- monoclinic Y2O3 (space group C2/m), (001) surface, 14.0 Å film: r2SCAN meta-GGA electron affinity 1.27 eV [experiment: Y2O3 (Ia-3): electron affinity 1.84 eV]
- tetragonal AgLaMgSi2 (space group I-4m2), Ag(La)^{0}, 25-atom cell: r²SCAN+SOC density of states within about 0.4 eV of the Fermi level 0.289 states/eV per atom
- orthorhombic AsPdSr (space group Cmcm): DFT (PBEsol) bulk modulus 72 GPa
- monoclinic Cu2SiS3 (space group Cc): DFT (PBEsol) shortest distance between two atoms 2.106 Å
- BaSrMgS2Br2 (space group Cmcm): AM05 computed band gap 2.44 eV
- Zr2S3Se (space group C2/m), sheet, 2 layers: HSE03 computed band gap 1.34 eV
- La2Ag2O5 (space group C2/m), (100) surface, 6.1 Å film: DFT (PBEsol) density of states within about 0.2 eV of the Fermi level 0.288 states/eV per atom
- tetragonal Al10HfNi2Sc (space group I4/mmm): MS-PBEl (remark: doubtful: it includes the strain energy of another functional's geometry) energy of mixing from HfNiAl5 and ScNiAl5 in the P4/mmm structure 0.262 meV/atom
- tetragonal CCoCuLa2 (space group P4/mmm), Ag(Cu), 1 in 6: r²SCAN+SOC density of states within about 0.4 eV of the Fermi level 0.555 states/eV per atom
- cubic Pt6SbZn (space group Fm-3m), v(Pt)^{0}, 32-atom cell: r2SCAN meta-GGA density of states within about 0.4 eV of the Fermi level 0.508 states/eV per atom
- triclinic As6Ga3In4P (space group P1), In(Ga)^{0} (site 1 of 3), 28-atom cell, from the pure elements: HSE06 hybrid DFT (remark: doubtful: it includes the strain energy of another functional's geometry) formation energy 0.25 eV
- rhombohedral CeC3O6H3 (space group R3m), v(C)^{0}, 26-atom cell: DFT (PBEsol) density of states within about 0.4 eV of the Fermi level 0.026 states/eV per atom, net spin moment of the cell 0.000 μB, largest spin moment on one atom 0.000 μB
- tetragonal AlPdRhZn (space group P4mm), Fe(Rh), 1 in 8: vdW-DF-cx density of states within about 0.4 eV of the Fermi level 0.312 states/eV per atom
- Pt4SSe5Te2 (space group Pm), neutral Te vacancy (site 2 of 2), 24-atom cell: r²SCAN+D3(BJ) density of states within about 0.4 eV of the Fermi level 0.309 states/eV per atom
- Ba5SrZn6Ga2 (space group P1), middle pair: HISS (remark: doubtful: it includes the strain energy of another functional's geometry) interaction energy of the pair (negative for attraction) 0.070 eV
- rhombohedral Pb3SSn2Te4 (11-20) surface (space group R3m), 6.7 Å film: DFT-LDA (remark: doubtful: it includes the strain energy of another functional's geometry) surface energy 0.55 J/m2
- orthorhombic AuNbRu (100) surface (space group Cmcm), 4.6 Å film: r2SCAN meta-GGA density of states within about 0.2 eV of the Fermi level 0.871 states/eV per atom
- tetragonal Mo3Ta2V (101) surface (space group P4/mmm), 11.9 Å film: r2SCAN meta-GGA mean distance to the nearest neighbour 2.640 Å, distance between the film's outermost nuclei 10.68 Å, shortest distance between two atoms 2.468 Å
- YInBi2, (110) film, about 9 Å thick, with Lu for the outermost Y: MS0 (remark: doubtful) density of states within about 0.2 eV of the Fermi level 0.483 states/eV per atom
- tetragonal Sc4SrZn5 (110) surface (space group P4/mmm), 9.6 Å film: r²SCAN+SOC work function 3.49 eV
- triclinic CdPb3S6Sn2 (space group P-1), Sn(Pb)^{0} (site 1 of 2), 36-atom cell, from the pure elements: WC (remark: doubtful: it includes the strain energy of another functional's geometry) formation energy 0.23 eV
- MgCdSSe (space group Pmn21), (100) surface, 6.2 Å film: DFT (PBEsol) surface energy 0.46 J/m2
- orthorhombic Fe6GaGe (space group Amm2): DFT (PBEsol) magnetic moment 1.58 μB/atom
- trigonal AgPt (0001) surface (space group P-3m1), 9.5 Å film: r²SCAN+SOC computed band gap 0.00 eV
- tetragonal CuFe2Zr3 (space group P4/mmm): AM05 density of states within about 0.4 eV of the Fermi level 0.855 states/eV per atom
- monoclinic CuNi3 (010) surface (space group C2/m), 4.9 Å film: HSE06 hybrid DFT computed band gap 0.00 eV
- B1 CTa, Ge(C), 1 in 27: r2SCAN meta-GGA density of states within about 0.4 eV of the Fermi level 0.301 states/eV per atom
- tetragonal Al4HfIr5 (space group P4/mmm), Ag(Ir) (13-fold site), 1 in 20: r2SCAN meta-GGA lattice constant a 2.974 Å, lattice constant c 16.08 Å, mean distance from the doped site to its 13 nearest neighbours 2.861 Å, change in volume per atom 0.540 %
- monoclinic CaHgO2 (space group C2/m): revPBE0 shear modulus (Hill average) 20.91 GPa, Young's modulus (Hill average) 56.84 GPa, Poisson's ratio (Hill average) 0.359, longitudinal speed of sound in a polycrystal 3.880 km/s, transverse speed of sound in a polycrystal 1.819 km/s, elastic Debye temperature 233.0 K
- monoclinic BiSb3Te3 (space group C2/m), Se(Te) (next to 3 Bi and 3 Sb), 1 in 18: MS-B86bl (remark: doubtful: it includes the strain energy of another functional's geometry) substitution energy -0.07 eV
- tetragonal Mo3Nb2Ti (101) surface (space group P4/mmm), 12.0 Å film: r2SCAN meta-GGA mean distance to the nearest neighbour 2.667 Å, distance between the film's outermost nuclei 10.72 Å, shortest distance between two atoms 2.562 Å
- trigonal AlC3In2N3Si3 (space group P31m): HSE06 hybrid DFT formation energy -0.37 eV/atom